First-principles data

compound, symmetry, theory, result
hexagonal As₂AuCa₂Cu, P-6m2, DFT-r2SCAN, field gradient Vzz (Au) 50.1 ×10²¹ V/m²; field gradient's asymmetry (Au) 0.00; quadrupole coupling size (Au) 663 MHz; highest NQR line (Au) 331 MHz
rhombohedral ClCuO₂Sr₂, R-3m, GW (G0W0@r²SCAN), computed least direct gap 4.81 eV; quasiparticle weight at valence top 0.68; quasiparticle weight at conduction bottom 0.79; computed band gap with spin-orbit coupling 4.59 eV; computed least direct gap with spin-orbit coupling 4.80 eV
Y5Ir4Ge10, P4/mbm, DFT-r2SCAN, field gradient Vzz (Ir) -9.14 ×10²¹ V/m²; field gradient's asymmetry (Ir) 0.81; quadrupole coupling size (Ir) 180 MHz; highest NQR line (Ir) 99.6 MHz
orthorhombic Pd₅V₃, Cmmm, r²SCAN+SOC, magnetic anisotropy constant 0.34 MJ/m³; magnetic anisotropy energy 0.082 meV per magnetic atom